Relaxed structures from a DFT study of Ar on Ta's site at the ⟨100⟩ edge dislocation in Ta (Im-3m)

They can include metastable forms and reference structures, such as a clean host or a free molecule. Learned potentials proposed many of the starting structures, and made any amorphous part.

The defect in the dipole's cell (ArTa407), relaxed in PBEsol with the first 192 atoms held:
408
Lattice="28.0768 0 0 0.112 27.8346 2.3206 0 0 9.2825" pbc="T T T"
Ta 19.383 0.775 2.318
Ta 22.782 0.793 2.319
Ta 15.951 0.914 2.319
Ta 26.24 0.953 2.319
Ta 17.715 3.101 2.318
Ta 21.093 3.052 2.319
Ta 24.468 3.122 2.318
Ta 14.313 3.249 2.318
Ta 27.883 3.274 2.318
Ta 3.347 3.497 2.319
Ta 10.697 3.538 2.317
Ta 16.106 5.436 2.319
Ta 19.435 5.353 2.319
Ta 22.764 5.365 2.319
Ta 26.097 5.458 2.318
Ta 1.37 5.593 2.318
Ta 12.763 5.572 2.317
Ta 4.778 5.749 2.321
Ta 9.258 5.774 2.313
Ta 17.836 7.697 2.318
Ta 21.106 7.659 2.319
Ta 24.381 7.711 2.319
Ta 14.589 7.81 2.318
Ta 27.636 7.831 2.318
Ta 2.739 8.019 2.319
Ta 11.427 8.005 2.315
Ta 5.71 8.284 2.317
Ta 8.484 8.375 2.315
Ta 19.503 10.005 2.319
Ta 22.727 10.01 2.32
Ta 16.317 10.117 2.317
Ta 25.921 10.127 2.32
Ta 0.963 10.323 2.319
Ta 13.211 10.316 2.317
Ta 21.123 12.34 2.32
Ta 17.958 12.429 2.319
Ta 24.292 12.435 2.32
Ta 19.552 14.721 2.321
Ta 22.71 14.726 2.319
Ta 21.143 17.031 2.32
Ta 18.036 17.218 2.321
Ta 24.22 17.239 2.319
Ta 19.74 19.46 2.322
Ta 22.514 19.551 2.32
Ta 18.967 22.061 2.325
Ta 23.446 22.086 2.318
Ta 21.206 24.007 2.319
Ta 19.495 26.333 2.319
Ta 22.897 26.362 2.319
Ta 17.678 0.828 4.639
Ta 21.081 0.765 4.639
Ta 24.498 0.855 4.64
Ta 19.401 3.06 4.639
Ta 22.783 3.075 4.639
Ta 16.023 3.164 4.639
Ta 26.164 3.188 4.639
Ta 1.551 3.376 4.639
Ta 12.562 3.352 4.638
Ta 21.1 5.344 4.639
Ta 17.769 5.387 4.64
Ta 24.431 5.407 4.639
Ta 14.436 5.5 4.639
Ta 27.765 5.52 4.638
Ta 11.097 5.629 4.637
Ta 3.053 5.663 4.64
Ta 6.778 5.936 4.645
Ta 16.206 7.748 4.639
Ta 19.47 7.666 4.639
Ta 22.744 7.674 4.64
Ta 26.014 7.767 4.639
Ta 1.161 7.909 4.639
Ta 12.992 7.902 4.637
Ta 4.266 8.111 4.638
Ta 9.918 8.076 4.635
Ta 7.119 8.6 4.637
Ta 17.903 10.046 4.639
Ta 21.115 9.994 4.641
Ta 24.33 10.056 4.641
Ta 14.75 10.207 4.638
Ta 27.495 10.216 4.64
Ta 19.537 12.363 4.64
Ta 22.71 12.371 4.641
Ta 16.396 12.52 4.639
Ta 25.858 12.526 4.64
Ta 21.129 14.691 4.641
Ta 17.979 14.809 4.641
Ta 24.281 14.818 4.64
Ta 19.545 17.056 4.641
Ta 22.715 17.067 4.64
Ta 21.105 19.235 4.641
Ta 21.446 21.899 4.638
Ta 19.435 24.034 4.64
Ta 23.018 24.146 4.639
Ta 21.181 26.31 4.64
Ta 17.755 26.41 4.64
Ta 24.671 26.476 4.64
Ta 19.383 0.775 6.96
Ta 22.782 0.793 6.96
Ta 15.951 0.914 6.96
Ta 26.24 0.953 6.96
Ta 17.715 3.101 6.96
Ta 21.093 3.052 6.96
Ta 24.468 3.122 6.959
Ta 14.313 3.249 6.96
Ta 27.883 3.274 6.959
Ta 3.347 3.497 6.96
Ta 10.697 3.538 6.958
Ta 16.106 5.436 6.96
Ta 19.435 5.353 6.96
Ta 22.764 5.365 6.96
Ta 26.097 5.458 6.959
Ta 1.37 5.593 6.959
Ta 12.763 5.572 6.958
Ta 4.778 5.749 6.962
Ta 9.258 5.774 6.954
Ta 17.836 7.697 6.96
Ta 21.106 7.659 6.961
Ta 24.381 7.711 6.96
Ta 14.589 7.81 6.959
Ta 27.636 7.831 6.959
Ta 2.739 8.019 6.96
Ta 11.427 8.005 6.956
Ta 5.71 8.284 6.958
Ta 8.484 8.375 6.956
Ta 19.503 10.005 6.96
Ta 22.727 10.01 6.962
Ta 16.317 10.117 6.959
Ta 25.921 10.127 6.961
Ta 0.963 10.323 6.96
Ta 13.211 10.316 6.958
Ta 21.123 12.34 6.962
Ta 17.958 12.429 6.96
Ta 24.292 12.435 6.961
Ta 19.552 14.721 6.962
Ta 22.71 14.726 6.961
Ta 21.143 17.031 6.961
Ta 18.036 17.218 6.962
Ta 24.22 17.239 6.96
Ta 19.741 19.461 6.963
Ta 22.515 19.551 6.961
Ta 18.966 22.062 6.966
Ta 23.446 22.086 6.959
Ta 21.206 24.007 6.961
Ta 19.495 26.333 6.96
Ta 22.897 26.362 6.96
Ta 17.678 0.828 9.28
Ta 21.081 0.765 9.28
Ta 24.498 0.855 9.281
Ta 19.401 3.06 9.28
Ta 22.783 3.075 9.28
Ta 16.023 3.164 9.28
Ta 26.164 3.188 9.28
Ta 1.551 3.376 9.28
Ta 12.562 3.352 9.279
Ta 21.1 5.343 9.28
Ta 17.769 5.387 9.281
Ta 24.431 5.407 9.279
Ta 14.436 5.5 9.28
Ta 27.765 5.52 9.279
Ta 11.097 5.629 9.277
Ta 3.053 5.663 9.281
Ta 6.778 5.936 9.285
Ta 16.206 7.748 9.28
Ta 19.47 7.666 9.28
Ta 22.744 7.674 9.281
Ta 26.014 7.767 9.28
Ta 1.161 7.909 9.28
Ta 12.992 7.902 9.277
Ta 4.266 8.111 9.279
Ta 9.918 8.076 9.276
Ta 7.119 8.6 9.277
Ta 17.903 10.046 9.279
Ta 21.115 9.994 9.281
Ta 24.33 10.056 9.282
Ta 14.75 10.207 9.279
Ta 27.495 10.216 9.28
Ta 19.537 12.363 9.281
Ta 22.71 12.371 9.282
Ta 16.395 12.52 9.279
Ta 25.858 12.526 9.28
Ta 21.129 14.691 9.282
Ta 17.979 14.809 9.282
Ta 24.282 14.818 9.281
Ta 19.545 17.056 9.282
Ta 22.715 17.067 9.281
Ta 21.105 19.235 9.282
Ta 21.447 21.899 9.277
Ta 19.435 24.034 9.281
Ta 23.018 24.146 9.28
Ta 21.181 26.31 9.28
Ta 17.755 26.41 9.281
Ta 24.671 26.476 9.281
Ta 1.739 1.215 2.318
Ta 12.31 1.243 2.318
Ta 5.328 1.475 2.32
Ta 8.73 1.504 2.321
Ta 7.019 3.83 2.318
Ta 4.003 10.594 2.318
Ta 10.189 10.616 2.316
Ta 7.081 10.798 2.316
Ta 14.852 12.636 2.317
Ta 27.403 12.64 2.318
Ta 2.401 12.884 2.317
Ta 11.789 12.892 2.316
Ta 5.51 13.097 2.315
Ta 8.675 13.103 2.314
Ta 16.439 14.943 2.319
Ta 25.818 14.951 2.319
Ta 0.815 15.194 2.314
Ta 13.378 15.197 2.314
Ta 3.929 15.392 2.312
Ta 10.268 15.399 2.313
Ta 7.1 15.466 2.32
Ta 15.015 17.515 2.318
Ta 27.258 17.51 2.316
Ta 2.298 17.704 2.313
Ta 11.912 17.713 2.314
Ta 5.48 17.815 2.311
Ta 8.736 17.82 2.311
Ta 16.796 19.828 2.322
Ta 25.486 19.815 2.319
Ta 0.585 20.004 2.321
Ta 13.639 20.023 2.319
Ta 3.834 20.111 2.302
Ta 10.399 20.126 2.299
Ta 7.117 20.157 2.31
Ta 26.853 22.243 2.321
Ta 15.462 22.263 2.32
Ta 2.129 22.381 2.323
Ta 12.119 22.403 2.32
Ta 5.454 22.462 2.325
Ta 8.797 22.474 2.322
Ta 17.528 24.298 2.32
Ta 24.876 24.338 2.319
Ta 0.338 24.564 2.319
Ta 13.918 24.588 2.318
Ta 3.757 24.719 2.325
Ta 10.51 24.739 2.323
Ta 7.132 24.796 2.325
Ta 15.916 26.594 2.319
Ta 26.483 26.621 2.319
Ta 1.981 26.883 2.32
Ta 12.279 26.922 2.32
Ta 5.442 27.049 2.318
Ta 8.841 27.066 2.319
Ta 14.162 1.059 4.639
Ta 28.015 1.079 4.639
Ta 3.552 1.358 4.638
Ta 10.472 1.425 4.639
Ta 7.043 1.528 4.639
Ta 5.206 3.69 4.639
Ta 8.79 3.802 4.638
Ta 2.486 10.443 4.64
Ta 11.693 10.441 4.637
Ta 5.508 10.767 4.639
Ta 8.68 10.777 4.638
Ta 0.865 12.759 4.639
Ta 13.316 12.758 4.638
Ta 3.939 13.015 4.638
Ta 10.248 13.025 4.637
Ta 7.096 13.139 4.633
Ta 14.91 15.077 4.639
Ta 27.357 15.075 4.638
Ta 2.363 15.31 4.634
Ta 11.832 15.318 4.634
Ta 5.504 15.446 4.641
Ta 8.695 15.453 4.642
Ta 16.535 17.392 4.64
Ta 25.734 17.389 4.637
Ta 0.723 17.617 4.639
Ta 13.479 17.627 4.639
Ta 3.896 17.772 4.641
Ta 7.108 17.77 4.589
Ta 10.315 17.782 4.644
Ta 23.956 19.723 4.639
Ta 18.307 19.758 4.643
Ta 15.235 19.932 4.642
Ta 27.059 19.924 4.64
Ta 2.207 20.062 4.629
Ta 5.42 20.112 4.591
Ta 8.815 20.121 4.583
Ta 12.021 20.081 4.627
Ta 17.13 22.206 4.641
Ta 25.169 22.172 4.639
Ta 0.456 22.313 4.643
Ta 13.792 22.332 4.641
Ta 3.795 22.419 4.647
Ta 10.457 22.442 4.642
Ta 7.126 22.551 4.578
Ta 15.665 24.481 4.64
Ta 26.671 24.458 4.64
Ta 2.059 24.642 4.637
Ta 12.205 24.667 4.635
Ta 5.441 24.769 4.641
Ta 8.826 24.784 4.64
Ta 0.205 26.756 4.639
Ta 14.067 26.777 4.639
Ta 3.729 26.98 4.636
Ta 10.545 27.007 4.636
Ta 7.143 27.074 4.636
Ar 7.138 20.643 6.524
Ta 1.736 1.216 6.96
Ta 12.313 1.244 6.96
Ta 5.329 1.476 6.959
Ta 8.729 1.505 6.959
Ta 7.019 3.83 6.959
Ta 4.003 10.595 6.959
Ta 10.19 10.617 6.957
Ta 7.081 10.801 6.956
Ta 14.852 12.637 6.958
Ta 27.402 12.64 6.959
Ta 2.403 12.883 6.959
Ta 11.786 12.892 6.957
Ta 5.516 13.107 6.958
Ta 8.67 13.113 6.957
Ta 16.438 14.944 6.961
Ta 25.819 14.953 6.96
Ta 0.819 15.195 6.957
Ta 13.373 15.2 6.958
Ta 3.934 15.4 6.957
Ta 10.264 15.408 6.959
Ta 7.1 15.504 6.957
Ta 15.018 17.519 6.961
Ta 27.255 17.511 6.961
Ta 2.301 17.694 6.96
Ta 11.908 17.705 6.96
Ta 5.516 17.833 6.965
Ta 8.697 17.838 6.967
Ta 16.797 19.829 6.964
Ta 25.487 19.816 6.959
Ta 0.578 19.999 6.963
Ta 13.645 20.021 6.964
Ta 3.774 20.105 6.969
Ta 10.456 20.119 6.969
Ta 26.852 22.241 6.963
Ta 15.464 22.262 6.962
Ta 2.122 22.384 6.966
Ta 12.126 22.407 6.964
Ta 5.392 22.523 7.005
Ta 8.863 22.543 7.002
Ta 17.526 24.297 6.961
Ta 24.878 24.337 6.96
Ta 0.339 24.556 6.962
Ta 13.916 24.582 6.96
Ta 3.739 24.73 6.966
Ta 7.133 24.78 6.969
Ta 10.531 24.753 6.965
Ta 15.917 26.594 6.96
Ta 26.483 26.621 6.96
Ta 1.98 26.883 6.96
Ta 12.279 26.922 6.96
Ta 5.447 27.046 6.961
Ta 8.838 27.065 6.962
Ta 14.163 1.061 9.281
Ta 28.015 1.081 9.281
Ta 3.553 1.359 9.28
Ta 10.47 1.425 9.28
Ta 7.044 1.533 9.281
Ta 5.205 3.69 9.281
Ta 8.79 3.803 9.279
Ta 2.486 10.443 9.28
Ta 11.694 10.441 9.277
Ta 5.508 10.767 9.277
Ta 8.679 10.778 9.276
Ta 0.865 12.759 9.278
Ta 13.316 12.758 9.277
Ta 3.94 13.015 9.278
Ta 10.248 13.025 9.277
Ta 7.095 13.14 9.28
Ta 14.911 15.077 9.279
Ta 27.355 15.075 9.279
Ta 2.364 15.309 9.277
Ta 11.83 15.317 9.277
Ta 5.506 15.449 9.274
Ta 8.692 15.458 9.274
Ta 16.536 17.392 9.283
Ta 25.733 17.389 9.28
Ta 0.727 17.617 9.278
Ta 13.477 17.625 9.278
Ta 3.909 17.78 9.266
Ta 7.106 17.787 9.322
Ta 10.304 17.791 9.266
Ta 23.956 19.724 9.281
Ta 18.309 19.758 9.284
Ta 15.237 19.932 9.281
Ta 27.058 19.925 9.28
Ta 2.21 20.063 9.293
Ta 5.501 20.144 9.278
Ta 12.017 20.081 9.29
Ta 8.733 20.152 9.28
Ta 17.13 22.206 9.284
Ta 25.168 22.173 9.282
Ta 0.455 22.315 9.283
Ta 13.794 22.335 9.281
Ta 3.802 22.423 9.288
Ta 10.449 22.446 9.287
Ta 7.125 22.533 9.344
Ta 15.666 24.482 9.282
Ta 26.67 24.459 9.282
Ta 2.058 24.647 9.287
Ta 12.207 24.671 9.287
Ta 5.433 24.772 9.281
Ta 8.833 24.787 9.281
Ta 0.204 26.757 9.281
Ta 14.068 26.778 9.281
Ta 3.727 26.985 9.284
Ta 10.548 27.012 9.285
Ta 7.143 27.076 9.285

The defect in the perfect supercell (ArTa251), relaxed in PBEsol with the first 40 atoms held:
252
Lattice="22.9729 0 0 11.4865 20.8855 0 0 0 9.2825" pbc="T T T"
Ta 11.487 2.321 0
Ta 11.487 6.962 0
Ta 9.846 9.283 0
Ta 13.127 9.283 0
Ta 18.05 11.603 0
Ta 27.896 11.603 0
Ta 22.973 13.924 0
Ta 22.973 18.565 0
Ta 11.487 0 2.321
Ta 11.487 4.641 2.321
Ta 9.846 6.962 2.321
Ta 13.127 6.962 2.321
Ta 8.205 9.283 2.321
Ta 11.487 9.283 2.321
Ta 14.768 9.283 2.321
Ta 19.691 11.603 2.321
Ta 26.255 11.603 2.321
Ta 21.332 13.924 2.321
Ta 24.614 13.924 2.321
Ta 22.973 16.244 2.321
Ta 11.487 2.321 4.641
Ta 11.487 6.962 4.641
Ta 9.846 9.283 4.641
Ta 13.127 9.283 4.641
Ta 18.05 11.603 4.641
Ta 27.896 11.603 4.641
Ta 22.973 13.924 4.641
Ta 22.973 18.565 4.641
Ta 11.487 0 6.962
Ta 11.487 4.641 6.962
Ta 9.846 6.962 6.962
Ta 13.127 6.962 6.962
Ta 8.205 9.283 6.962
Ta 11.487 9.283 6.962
Ta 14.768 9.283 6.962
Ta 19.691 11.603 6.962
Ta 26.255 11.603 6.962
Ta 21.332 13.924 6.962
Ta 24.614 13.924 6.962
Ta 22.973 16.244 6.962
Ta 9.843 0 0
Ta 13.131 0.001 0
Ta 4.932 2.329 0.006
Ta 8.208 2.321 0.003
Ta 14.766 2.321 -0.001
Ta 18.043 2.332 0.002
Ta 1.712 2.372 0.046
Ta 21.265 2.375 0.04
Ta 6.569 4.638 0.002
Ta 9.845 4.641 0
Ta 13.128 4.64 0
Ta 16.405 4.638 0
Ta 22.974 4.634 0.009
Ta 3.301 4.657 0.006
Ta 19.675 4.659 0.006
Ta 4.925 6.962 0.001
Ta 8.207 6.962 0
Ta 14.766 6.963 0
Ta 18.05 6.96 0.001
Ta 21.337 6.964 0.002
Ta 24.611 6.963 0.002
Ta 16.41 9.279 -0.001
Ta 19.69 9.283 0
Ta 22.973 9.284 -0.001
Ta 26.257 9.284 -0.001
Ta 8.202 11.603 0
Ta 14.772 11.601 -0.001
Ta 21.332 11.603 -0.001
Ta 24.615 11.603 -0.001
Ta 9.846 13.925 0
Ta 13.127 13.923 0
Ta 16.408 13.926 0
Ta 19.693 13.922 0
Ta 26.253 13.924 -0.001
Ta 29.538 13.925 0
Ta 24.614 16.244 -0.001
Ta 31.178 16.248 0.001
Ta 16.414 18.549 0
Ta 13.117 18.57 0.014
Ta 19.697 18.564 0.001
Ta 29.533 18.553 0
Ta 32.827 18.57 0.008
Ta 14.849 20.873 0.011
Ta 18.063 20.882 0.001
Ta 27.883 20.882 0.005
Ta 31.101 20.876 0.009
Ta 14.762 -0.001 2.32
Ta 3.278 2.317 2.327
Ta 6.572 2.321 2.323
Ta 9.848 2.322 2.323
Ta 13.126 2.322 2.322
Ta 16.403 2.321 2.32
Ta 19.699 2.318 2.323
Ta 4.929 4.643 2.329
Ta 8.208 4.643 2.323
Ta 14.766 4.643 2.322
Ta 18.045 4.644 2.326
Ta 21.322 4.655 2.32
Ta 24.624 4.653 2.321
Ta 6.566 6.964 2.322
Ta 16.407 6.965 2.321
Ta 19.689 6.968 2.323
Ta 22.974 6.966 2.325
Ta 26.256 6.964 2.324
Ta 18.048 9.286 2.32
Ta 21.333 9.286 2.32
Ta 24.614 9.285 2.32
Ta 27.898 9.285 2.32
Ta 6.562 11.601 2.321
Ta 9.846 11.603 2.318
Ta 13.127 11.604 2.317
Ta 16.411 11.6 2.32
Ta 22.973 11.606 2.321
Ta 8.204 13.923 2.32
Ta 11.486 13.925 2.322
Ta 14.771 13.92 2.32
Ta 18.051 13.921 2.316
Ta 27.894 13.922 2.318
Ta 9.839 16.236 2.315
Ta 13.135 16.236 2.314
Ta 16.41 16.244 2.318
Ta 19.692 16.243 2.32
Ta 26.254 16.244 2.319
Ta 29.536 16.244 2.318
Ta 14.755 18.569 2.31
Ta 18.055 18.562 2.32
Ta 21.336 18.563 2.321
Ta 24.611 18.563 2.321
Ta 27.891 18.563 2.317
Ta 31.192 18.569 2.309
Ta 13.109 20.869 2.318
Ta 16.415 20.881 2.335
Ta 19.698 20.883 2.321
Ta 29.535 20.882 2.334
Ta 32.836 20.867 2.317
Ta 22.971 2.365 2.38
Ta 11.487 18.515 2.358
Ta 6.567 -0.001 4.644
Ta 9.844 0 4.643
Ta 13.131 0 4.641
Ta 16.406 0 4.639
Ta 1.651 2.316 4.644
Ta 4.925 2.327 4.644
Ta 8.206 2.324 4.643
Ta 14.769 2.324 4.641
Ta 18.049 2.326 4.642
Ta 21.323 2.317 4.642
Ta 3.283 4.648 4.646
Ta 6.57 4.647 4.642
Ta 9.848 4.642 4.643
Ta 13.127 4.642 4.642
Ta 16.405 4.646 4.64
Ta 19.69 4.647 4.644
Ta 22.972 4.652 4.646
Ta 4.927 6.963 4.643
Ta 8.206 6.965 4.642
Ta 14.766 6.963 4.642
Ta 18.047 6.963 4.643
Ta 21.33 6.968 4.641
Ta 24.615 6.967 4.64
Ta 6.565 9.285 4.642
Ta 16.409 9.285 4.642
Ta 19.691 9.281 4.641
Ta 22.973 9.289 4.642
Ta 26.256 9.281 4.641
Ta 8.206 11.604 4.641
Ta 11.487 11.597 4.641
Ta 14.768 11.605 4.641
Ta 21.332 11.604 4.642
Ta 24.614 11.604 4.641
Ta 9.845 13.917 4.64
Ta 13.129 13.916 4.639
Ta 16.412 13.927 4.639
Ta 19.691 13.923 4.641
Ta 26.255 13.921 4.641
Ta 29.535 13.925 4.641
Ta 11.49 16.219 4.648
Ta 14.77 16.237 4.637
Ta 18.055 16.244 4.638
Ta 21.334 16.243 4.642
Ta 24.612 16.243 4.641
Ta 27.891 16.242 4.636
Ta 31.177 16.237 4.635
Ta 13.142 18.564 4.635
Ta 16.411 18.558 4.638
Ta 19.694 18.562 4.64
Ta 26.252 18.561 4.639
Ta 29.534 18.558 4.635
Ta 32.806 18.564 4.635
Ta 11.488 20.876 4.631
Ta 14.782 20.877 4.623
Ta 31.163 20.879 4.622
Ta 22.974 2.386 6.9
Ta 11.488 18.498 6.918
Ta 13.194 20.845 6.909
Ta 32.751 20.84 6.904
Ta 16.414 20.881 6.948
Ta 29.529 20.882 6.949
Ta 8.21 -0.001 6.962
Ta 14.765 -0.001 6.961
Ta 3.284 2.314 6.971
Ta 6.569 2.318 6.965
Ta 9.848 2.322 6.962
Ta 13.125 2.322 6.96
Ta 16.405 2.319 6.963
Ta 19.689 2.314 6.965
Ta 4.926 4.636 6.959
Ta 8.206 4.642 6.961
Ta 14.767 4.642 6.96
Ta 18.049 4.638 6.959
Ta 24.618 4.649 6.963
Ta 21.328 4.652 6.963
Ta 6.566 6.963 6.963
Ta 16.408 6.964 6.964
Ta 19.693 6.963 6.96
Ta 22.974 6.963 6.959
Ta 26.253 6.96 6.96
Ta 18.049 9.284 6.962
Ta 21.333 9.284 6.964
Ta 24.614 9.284 6.964
Ta 27.897 9.283 6.962
Ta 6.563 11.601 6.962
Ta 9.846 11.603 6.964
Ta 13.127 11.602 6.964
Ta 16.412 11.599 6.963
Ta 22.974 11.604 6.96
Ta 8.203 13.923 6.962
Ta 11.487 13.922 6.961
Ta 14.771 13.921 6.962
Ta 18.051 13.921 6.964
Ta 27.895 13.922 6.963
Ta 9.835 16.232 6.968
Ta 13.138 16.229 6.97
Ta 16.413 16.246 6.956
Ta 19.691 16.243 6.96
Ta 26.256 16.244 6.959
Ta 29.535 16.246 6.955
Ta 14.763 18.561 6.967
Ta 18.058 18.566 6.961
Ta 21.335 18.563 6.96
Ta 24.611 18.564 6.96
Ta 27.889 18.565 6.959
Ta 31.18 18.561 6.964
Ar 22.97 0.449 8.833
Ta 6.564 9.282 9.281
Ta 11.486 11.604 9.281
Ta 14.767 16.247 9.28
Ta 18.053 16.244 9.28
Ta 21.332 16.244 9.281
Ta 27.895 16.245 9.28
Ta 11.486 16.264 9.281
Ta 26.25 18.563 9.281
